Calculated properties

YCuO3 (100) surface (#62), top layer 2 O, then Y by DFT-r2SCAN → outward displacement of the outermost O atoms relative to the slab centre -0.12 Å
Nb3Ga2 (P4/mbm), (100) surface, ending in half a plane of Nb over Ga by DFT-r2SCAN → outward displacement of the outermost Nb atoms relative to the slab centre -0.26 Å
Te (C2/m), (100) surface, ending in half a plane of Te over Te and Te by r2SCAN+rVV10 → outward displacement of the outermost Te atoms relative to the slab centre -0.35 Å
zinc monoarsenide (010) surface (#61), top layer Zn, then As by DFT-r2SCAN → outward displacement of the outermost Zn atoms relative to the slab centre -0.73 Å
Sc5SbTe5 (010) surface (#12), top layer Sc5SbTe5, then Sc5SbTe5 by r2SCAN+rVV10 → outward displacement of the outermost Sb atoms relative to the slab centre 0.16 Å, outward displacement of the outermost Sc atoms relative to the slab centre -0.24 Å
Ni2GaO4 (111) surface (#227), top layer a half layer of Ni, then Ga by DFT-r2SCAN → outward displacement of the outermost Ni atoms relative to the slab centre -0.04 Å
La5B2N6 (C2/m), (010) surface, ending in La5B2N6 over La5B2N6 by DFT-r2SCAN → outward displacement of the outermost B atoms relative to the slab centre 0.13 Å
CaIrO3-type diiron trioxide (011) surface, top layer O, then O and O by r2SCAN+U → outward displacement of the outermost O atoms relative to the slab centre -0.23 Å
Ga2TiO5 (011) surface (#63), top layer a half layer of O, then GaTiO by DFT-r2SCAN → outward displacement of the outermost O atoms relative to the slab centre -0.09 Å
GdCu2Si2 (I4/mmm), (001) surface, ending in half a plane of Gd over Si by DFT-r2SCAN → outward displacement of the outermost Gd atoms relative to the slab centre -0.34 Å
Na4CdP2 (10-14) surface (#166), top layer Na (out of NaP), then P (out of NaP) and Na by r2SCAN+rVV10 → outward displacement of the outermost Na atoms relative to the slab centre 0.14 Å
YWC2 (100) surface (#62), top layer C, then C and YW by DFT-r2SCAN → outward displacement of the outermost C atoms relative to the slab centre -1.72 Å
GeP3 (R-3m), (10-14) surface, ending in 2 P over P by DFT-r2SCAN → outward displacement of the outermost P atoms relative to the slab centre -0.15 Å
AuSeO3 (010) surface (#2), top layer Se, then O by r2SCAN+rVV10 → outward displacement of the outermost Se atoms relative to the slab centre -0.08 Å
GaNb3O9 (Pmc21), (110) surface, ending in 2 O over Ga and O by DFT-r2SCAN → outward displacement of the outermost O atoms relative to the slab centre 0.08 Å
FeV2S4 (20-1) surface (#12), top layer S, then VS by DFT-r2SCAN → outward displacement of the outermost S atoms relative to the slab centre 0.09 Å
Sr5In2P6 (010) surface (#55), top layer P, then Sr, In and P by r2SCAN+rVV10 → outward displacement of the outermost P atoms relative to the slab centre -0.08 Å
double perovskite La2MgGeO6 (11-20) surface, top layer O, then O and O by DFT-r2SCAN → outward displacement of the outermost O atoms relative to the slab centre -0.27 Å
α-ZrSi (Pnma), (210) surface, ending in Si over Zr by DFT-r2SCAN → outward displacement of the outermost Si atoms relative to the slab centre 0.07 Å
CoPd2Pt (100) surface (#99), top layer a half layer of CoPd, then PdPt by DFT-r2SCAN → outward displacement of the outermost Co atoms relative to the slab centre -0.31 Å, outward displacement of the outermost Pd atoms relative to the slab centre -0.13 Å
Fe3Si4 (010) surface (#12), top layer Fe3Si4, then Fe3Si4 by DFT-r2SCAN → outward displacement of the outermost Si atoms relative to the slab centre -0.05 Å
potassium metaarsenate (011) surface (#19), top layer KO, then KO and O by DFT-r2SCAN → outward displacement of the outermost O atoms relative to the slab centre -0.01 Å, outward displacement of the outermost K atoms relative to the slab centre -0.21 Å
ScZr2Ru3 (P4/mmm), (100) surface, ending in half a plane of Ru over ScZr2 by DFT-r2SCAN → outward displacement of the outermost Ru atoms relative to the slab centre -0.37 Å
Y2RuZn4 (P4/nmm), (100) surface, ending in 2 Zn over Y2Ru by DFT-r2SCAN → outward displacement of the outermost Zn atoms relative to the slab centre 0.02 Å
neodymium metaphosphate (110) surface (#20), top layer NdO, then 2 O by DFT-r2SCAN → outward displacement of the outermost O atoms relative to the slab centre 0.01 Å, outward displacement of the outermost Nd atoms relative to the slab centre -0.32 Å
Pr4N2Te3 (011) surface (#62), top layer Te, then Pr by r2SCAN+rVV10 → outward displacement of the outermost Te atoms relative to the slab centre 0.03 Å
Heusler Ru2MnSi (110) surface, top layer Ru2MnSi, then Ru2MnSi by DFT-r2SCAN → outward displacement of the outermost Ru atoms relative to the slab centre -0.10 Å, outward displacement of the outermost Mn atoms relative to the slab centre 0.15 Å, outward displacement of the outermost Si atoms relative to the slab centre -0.06 Å
Gd2BiO2 (I4/mmm), (101) surface, ending in half a plane of Bi over O by DFT-r2SCAN → outward displacement of the outermost Bi atoms relative to the slab centre -0.72 Å
InSb2Te4 (R-3m), (10-110) surface, ending in Te over Sb by r2SCAN+rVV10 → outward displacement of the outermost Te atoms relative to the slab centre -0.03 Å
Bi3(TeO6)(BO3) (P63), (11-20) surface, ending in Bi over Bi and 2 O by DFT-r2SCAN → outward displacement of the outermost Bi atoms relative to the slab centre -0.23 Å
Bi6WO12 (R-3), (11-20) surface, ending in Bi over O and BiO by DFT-r2SCAN → outward displacement of the outermost Bi atoms relative to the slab centre -0.14 Å
Ho2ReB6 (041) surface (#55), top layer B, then 2 B by DFT-r2SCAN → outward displacement of the outermost B atoms relative to the slab centre -0.32 Å